{"compound": "RbPd₃O₆", "space_group": "C2/m", "system": "neutral oxygen monovacancy", "method": "r2SCAN meta-GGA", "total magnetic moment difference (cell with one vacancy minus perfect cell) [Bohr magnetons]": 0.00}